Calculated properties

We ran PET-OMat-S (machine-learned potential) on a neutral Ni vacancy in CoNi3Si8 in Pm-3m (24-atom cell, from the pure elements) and found that its defect formation energy is 2.54 eV.

When the (101) surface plane of Fe$_{2}$CsAs$_{2}$ in I4/mmm (3.6 Å film) is calculated with DFT-r2SCAN, the electronic density of states near the Fermi level (within about 0.2 eV) is 0.646 states/eV per atom, the degree of spin polarisation around E$_{F}$ is -65.49 % and the maximum spin magnetic moment on a single atom is 2.366 μB.

When the (11$\bar{2}$0) surface plane of SiTiN$_{2}$ in R$\bar{3}$m (6.9 Å film) is calculated with DFT-PBE, the average nearest-neighbor distance is 1.942 angstrom, the height difference between the highest and lowest nuclei in the film is 5.693 angstrom and the shortest interatomic distance d$_{min}$ is 1.853 angstrom.

We ran DFT-PBEsol on a neutral Y-on-Hg antisite defect in Hg$_{2}$CoHf$_{3}$Y$_{3}$ in Amm2 (27-atom cell) and found that its average outward movement of the atoms coordinating the defect site is 0.031 angstrom and its largest atomic shift in the host crystal is 0.172 angstrom.

When a neutral N-on-C antisite defect in Hf$_{2}$CN in R$\bar{3}$m (28-atom cell, from the pure elements) is calculated with PET-OMat-S (machine-learned potential), the defect formation energy is -1.45 eV.

We ran DFT (LDA) on the (001) surface plane of rock-salt AlN (6.1 Å film) and found that its CBM depth below vacuum is 1.56 eV. Experimentally, AlN (wurtzite, P63mc) has an electron affinity of 1.9 eV (298 K).

We ran PBE+D3(BJ) on a freestanding sheet of 3R-NbSe$_{2}$ (3 layers) and found that its cleavage energy is 0.64 J/m2.

When Ga$_{3}$AsP$_{2}$ in P4mm is calculated with PBE+D4 (remark: doubtful: it includes the strain energy of another functional's geometry), the ΔH$_{f}$ is -0.09 eV per atom.

When the (100) surface plane of ordered ZnS$_{0.6}$Se$_{0.2}$Te$_{0.2}$ in Imm2 (8.0 Å film) is calculated with DFT-PBE, the specific surface energy is 0.30 J/m2.

We ran DFT-PBE on the (110) surface plane of SnPb$_{3}$SeTe$_{3}$ in P4/mmm (9.7 Å film) and found that its CBM depth below vacuum is 3.93 eV.

We ran SevenNet-l3i5 (machine-learned potential) on the (001) surface plane of ZrO$_{2}$ in Pnma (9.7 Å film) and found that its specific surface energy is 0.70 J/m2. In the lab, ZrO2 (amorphous) shows a mean surface energy of 0.7 J/m² (surface enthalpy, derived from experimental data).

We ran DFT-HSE06 on Cd substituting for In in InAlN2 in P3m1 (under +1.5% of biaxial strain in the (0001) plane (on the ordered crystal's own axes), 1 in 9) and found that its calculated widest DOS gap near the Fermi level E$_{F}$ is 1.441 eV, its calculated E$_{gap}$ (HOMO-LUMO) is 0.000 eV, its net magnetic moment of the simulation cell (spin only) is 0.998 μB and its maximum spin magnetic moment on a single atom is 0.178 μB. Experimentally, Al0.5In0.5N (alloy, wurtzite, P63mc) has an optical gap of 2.56 eV (film, sputtered on sapphire, degenerate n-type 10^20-10^21 cm-3, Burstein-Moss shifted).

We ran PET-OMAD-S+D3(BJ) (machine-learned potential) on the (110) surface plane of SC16 GaAs (4.9 Å film) (remark: doubtful: the cells may differ in a second way, such as a distortion that only some of them made, so their differences needn't come from the stated change) and found that its specific surface energy is 0.91 J/m2. As measured, GaAs (zinc-blende, F-43m) has a surface energy of 0.86 J/m² ((110) face).

When the (110) surface plane of zinc-blende CoN (9.0 Å film) is calculated with vdW-DF-cx, the electronic density of states near the Fermi level (within about 0.2 eV) is 0.613 states/eV per atom.

When HgAg$_{2}$SiTe$_{4}$ in I$\bar{4}$2m is calculated with PET-MAD-S 1.6 (machine-learned potential), the ΔH$_{f}$ is -0.14 eV per atom.

We ran DFT-PBE on Al$_{2}$CuNi in P4/mmm and found that its electronic density of states near the Fermi level (within about 0.4 eV) is 0.238 states/eV per atom, its G$_{H}$ is 63.11 GPa, its Young's modulus (Voigt–Reuss–Hill average) is 164.4 GPa, its elastic tensor component C$_{11}$ is 181.8 GPa, its elastic tensor component C$_{12}$ is 118.2 GPa and its elastic tensor component C$_{13}$ is 119.7 GPa.